DFT results

non-crystalline InGaZnO4 formed by cooling at 270 kelvin per picosecond, Ga atom (neighbours O at 1.79, 1.89 and 1.91 Å; nearest metal Zn at 2.69 Å; 1.82 Å from the defect) with the most spin in its sphere at an O vacancy holding one H (charge 0; as H on metal; the missing O was bonded to 1 In, 1 Ga and 2 Zn; nearest metals Ga at 1.8 Å, Zn at 1.9 Å, Zn at 2.2 Å, In at 2.4 Å and Zn at 3.4 Å) by HSE06 on r²SCAN geometries (remark: not checked against measurements; a learned potential made the glass; it may ionize in a larger cell; this method's Ga and In couplings were 30 to 70% too small in two measured radicals; the isotropic part lacks core polarization; this form is never the stable one in HSE06) -> isotropic ⁶⁹Ga hyperfine interaction A_iso 1322 MHz, smallest-magnitude principal component of the ⁶⁹Ga HFC tensor 1272 MHz, intermediate-magnitude principal value of the ⁶⁹Ga hyperfine tensor 1276 MHz, largest-magnitude principal value of the ⁶⁹Ga hyperfine tensor 1418 MHz